DFT results

Hf4CN3 (space group P-3m1)
functional: r2SCAN meta-GGA
lattice constant a: 3.167 Å
lattice constant c: 10.92 Å
density: 13.45 g/cm³
mean distance to the nearest neighbour: 2.261 Å
shortest distance between two atoms: 2.257 Å

calcium orthostannate (space group #55), As-on-Sn substitution, 1 out of 4
functional: r2SCAN meta-GGA
lattice constant a: 5.744 Å
lattice constant b: 9.638 Å
lattice constant c: 3.258 Å
mean distance from the doped site to its 6 nearest neighbours: 2.041 Å
change in volume per atom: -1.060 %

Ta$_2$Pd (space group #69)
functional: r2SCAN meta-GGA
lattice constant a: 3.630 Å
lattice constant b: 4.295 Å
lattice constant c: 12.88 Å

monoclinic lanthanum tantalate, C-on-O substitution (site 3 of 4), dopant: C, 6.25%
functional: HSE06 hybrid DFT
lattice constant a: 7.626 Å
lattice constant b: 5.518 Å
lattice constant c: 8.053 Å
mean distance from the doped site to its 2 nearest neighbours: 2.154 Å
change in volume per atom: 1.679 %

Zr$_6$RuTe$_2$ (space group #157), Br-on-Te substitution, 1 out of 6
functional: r2SCAN meta-GGA
lattice constant a: 7.860 Å
lattice constant c: 3.616 Å
mean distance from the doped site to its 9 nearest neighbours: 2.998 Å
change in volume per atom: -0.840 %

BaLaAl$_2$O$_6$ (space group #225), Sc-on-La substitution, 1 out of 4
functional: r2SCAN meta-GGA
lattice constant a: 7.689 Å
change in volume per atom: -0.211 %

PbCdSnSe$_3$ (space group #5)
functional: HSE06 hybrid DFT
lattice constant a: 4.193 Å
lattice constant b: 6.046 Å
lattice constant c: 12.61 Å
density: 7.013 g/cm³
mean distance to the nearest neighbour: 2.879 Å
mean distance from Cd to its 6 nearest neighbours: 2.903 Å

TiNbWCo$_9$ (space group #38), Al-on-Co substitution (next to 8 Co, 2 Nb and 2 W), 1 out of 18
functional: r2SCAN meta-GGA
lattice constant a: 3.620 Å
lattice constant b: 5.045 Å
lattice constant c: 15.15 Å
mean distance from the doped site to its 12 nearest neighbours: 2.574 Å
change in volume per atom: 1.614 %